a single W adatom on Al(111) with 0.25 ML Sn substituted into the top layer was studied in GGA-PBEsol (remark: not checked against measurements; a lower route may have been missed; the adatom is metastable, as it's lower once it enters or rearranges the surface; it may sink or react before it hops; the adatom is partly embedded, or the surface buckles under it; the added element's arrangement is assumed), where its minimum activation energy for surface diffusion by hopping equals 1.424 eV and its exchange diffusion barrier with a surface atom equals 0.424 eV. an Al monomer on Ir(100) was studied in RPBE (remark: the same calculation in r2SCAN+rVV10 missed its lab check on barriers), where its minimum activation energy for surface diffusion by hopping equals 1.049 eV and its exchange diffusion barrier with a surface atom equals 1.312 eV. a single zirconium adatom on a bare AlN(10-10) surface was studied in r2SCAN+rVV10 (remark: this method missed its lab check on barriers; the program warned about an electronic state; assumes that the spin changes freely along the path), where its minimum activation energy for surface diffusion by hopping equals 0.930 eV. Within HSE06//r2SCAN+rVV10, a lone Pd adatom on an octahedrally coordinated (1T) SnS2 monolayer (remark: the same calculation in r2SCAN+rVV10 missed its lab check on barriers) is found to have a minimum activation energy for surface diffusion by hopping of 0.906 eV. Within RPBE, a single Au adatom on bare CoSi2(111), ending in a Si-Co-Si trilayer (remark: the same calculation in r2SCAN+rVV10 missed its lab check on barriers) is found to have a minimum activation energy for surface diffusion by hopping of 0.386 eV. Within r2SCAN+rVV10, a single Hf adatom on bare TaC(100) (remark: this method missed its lab check on barriers) is found to have a minimum activation energy for surface diffusion by hopping of 0.176 eV. Within RPBE, a Re monomer on Au(100) (remark: the same calculation in r2SCAN+rVV10 missed its lab check on barriers; the adatom is metastable, as it's lower once it enters or rearranges the surface; it may sink or react before it hops) is found to have a minimum activation energy for surface diffusion by hopping of 1.090 eV and an exchange diffusion barrier with a surface atom of 0.008 eV. Within r2SCAN+rVV10, an isolated Pt adatom on Mo(110) under 1.5% biaxial compressive strain (remark: not checked against measurements) is found to have a minimum activation energy for surface diffusion by hopping of 0.594 eV. Within r2SCAN+rVV10, a Pb monomer on Pt(100) (remark: this method missed its lab check on barriers) is found to have a minimum activation energy for surface diffusion by hopping of 0.635 eV and an exchange diffusion barrier with a surface atom of 0.960 eV. Within GGA-PBEsol, a single Ir adatom on Re(0001) (remark: the same calculation in r2SCAN+rVV10 missed its lab check on barriers) is found to have a minimum activation energy for surface diffusion by hopping of 0.722 eV. a single vanadium adatom on a bare GaN(10-10) surface was studied in HSE06//r2SCAN+rVV10 (remark: the same calculation in r2SCAN+rVV10 missed its lab check on barriers; the adatom is metastable, as it's lower once it enters or rearranges the surface; assumes that the spin changes freely along the path; functionals disagree on its spin), where its minimum activation energy for surface diffusion by hopping equals 0.359 eV and its hopping diffusion barrier E_hop along the next-easiest direction after the easiest equals 1.867 eV. an isolated Ta adatom on Ru(0001) under 3% biaxial tensile strain was studied in GGA-PBEsol (remark: not checked against measurements), where its minimum activation energy for surface diffusion by hopping equals 0.497 eV. Within r2SCAN+rVV10, the W monomer on a monolayer of Ir strained pseudomorphically to Rh(111) (remark: not checked against measurements; the program warned about an electronic state; the slab's magnetism may be an artefact; the added element's arrangement is assumed) is found to have a minimum activation energy for surface diffusion by hopping of 0.596 eV. a single Y adatom on bare MgO(100) was studied in r2SCAN+rVV10 (remark: this method missed its lab check on barriers), where its minimum activation energy for surface diffusion by hopping equals 0.722 eV. Within GGA-PBEsol, the Co monomer on a monolayer of Pd strained pseudomorphically to Cu(111) (remark: not checked against measurements; the adatom is metastable, as it's lower once it enters or rearranges the surface; the adatom is partly embedded, or the surface buckles under it; the added element's arrangement is assumed) is found to have a minimum activation energy for surface diffusion by hopping of 0.258 eV. Within r2SCAN+rVV10, a single Pb adatom on bare TiN(100) (remark: this method missed its lab check on barriers; the program warned about an electronic state) is found to have a minimum activation energy for surface diffusion by hopping of 0.607 eV. Within rev-vdW-DF2, Ni on C(111) diamond fully capped with H (one per top C atom), single-adatom limit (remark: the same calculation in r2SCAN+rVV10 missed its lab check on barriers; it has partly or wholly broken a bond of the surface) is found to have a minimum activation energy for surface diffusion by hopping of 0.922 eV. Within RPBE, a P monomer on Ni(100) (remark: the same calculation in r2SCAN+rVV10 missed its lab check on barriers) is found to have a minimum activation energy for surface diffusion by hopping of 1.245 eV. Within r2SCAN+rVV10, a C monomer on Zn(0001) (remark: this method missed its lab check on barriers; the adatom is partly embedded, or the surface buckles under it) is found to have a minimum activation energy for surface diffusion by hopping of 0.442 eV. a single Ag adatom on Hf(0001) was studied in RPBE (remark: the same calculation in r2SCAN+rVV10 missed its lab check on barriers; the slab's magnetism may be an artefact), where its minimum activation energy for surface diffusion by hopping equals 0.105 eV. Within rev-vdW-DF2, a single phosphorus adatom on a bare InAs(110) surface (remark: the same calculation in r2SCAN+rVV10 missed its lab check on barriers; the adatom is metastable, as it's lower once it enters or rearranges the surface; it may sink or react before it hops; probably depends on the cell's size) is found to have a minimum activation energy for surface diffusion by hopping of 0.462 eV. Within GGA-PBEsol, an isolated Al adatom on W(110) under 3% biaxial compressive strain (remark: not checked against measurements) is found to have a minimum activation energy for surface diffusion by hopping of 0.522 eV. an isolated Ti adatom on Ta(110) under 1.5% biaxial compressive strain was studied in GGA-PBEsol (remark: not checked against measurements; functionals disagree on its spin), where its minimum activation energy for surface diffusion by hopping equals 0.253 eV. Mg₁/h-BN monolayer (single adatom) was studied in r2SCAN+rVV10 (remark: this method missed its lab check on barriers; a barrier under about 0.01 eV isn't resolved), where its minimum activation energy for surface diffusion by hopping equals 0.000 eV.